{"formula": "trigonal Sr₂CaSe₃", "sg": "P-3m1", "xc": "DFT (PBEsol)", "remark": "without LO-TO splitting", "ω_max(Γ) [cm^-1]": 229}
{"formula": "trigonal In₃GaSb₂As₆", "sg": "P3m1", "case": "with the lattice vectors of In₃GaAl₂As₆", "xc": "MACE-MPA-0 (machine-learned potential)", "remark": "without LO-TO splitting", "ω_max(Γ) [cm^-1]": 272}
{"formula": "rhombohedral Y₂ZnPd₃", "sg": "R-3m", "xc": "HISS", "remark": "without LO-TO splitting", "ω_max(Γ) [cm^-1]": 250}
{"formula": "tetragonal AgCu₂AsTe₄", "sg": "I-42m", "xc": "PET-OMat-S (machine-learned potential)", "remark": "without LO-TO splitting", "ω_max(Γ) [cm^-1]": 181}
{"formula": "tetragonal GeSn₃", "sg": "I-42d", "xc": "GFN1-xTB (tight binding)", "remark": "without LO-TO splitting", "ω_max(Γ) [cm^-1]": 234}
{"formula": "cubic Sr₂ScNbO₆", "sg": "Fm-3m", "xc": "MACE-MPA-0 (machine-learned potential)", "remark": "without LO-TO splitting", "ω_max(Γ) [cm^-1]": 806}
{"formula": "Si2N2O", "sg": "Cmc21", "case": "+1.12% shear strain between [001] and [100]", "xc": "r2SCAN meta-GGA", "remark": "without LO-TO splitting", "ω_max(Γ) [cm^-1]": 1081}
{"formula": "rhombohedral Pb₇S₂Se₂Te₃", "sg": "R-3m", "xc": "r2SCAN meta-GGA", "remark": "without LO-TO splitting", "ω_max(Γ) [cm^-1]": 214}